{"formula": "Mo4Al3Pt", "sg": "Fmm2", "xc": "r²SCAN", "average volume per atom [A^3/atom]": 15.2}
{"formula": "W₅Mo₄", "sg": "I4/mmm, #139", "xc": "EAM (force field)", "average volume per atom [A^3/atom]": 15.8}